Computed values

Compound; Symmetry; System; Functional; Result
Cu; Fm3̄m; Co impurity on the (111) surface, stepped (332) slab, no reconstruction, step type: B (close-packed, triangular microfacet), terrace width: 11.7 Å, coverage: 1 Co per 7.6 Å of step, adatom site: terrace hcp; DFT-PBEsol; "height h above the ideal (unrelaxed) terrace 1.72 angstrom; shortest Co-Cu interatomic distance 2.31 angstrom"
Ir; Fm3̄m; atomic oxygen adsorbed on the (111) surface, vicinal (332) face without reconstruction, 12.5 Å terraces separated by close-packed B ledges (triangular microfacets), one O per 8.1 Å of ledge, occupying an hcp hollow at the centre of the terrace and bonding to 3 terrace Ir; DFT-PBEsol; "height h above the ideal (unrelaxed) terrace 1.25 angstrom; shortest O-Ir interatomic distance 2.04 angstrom"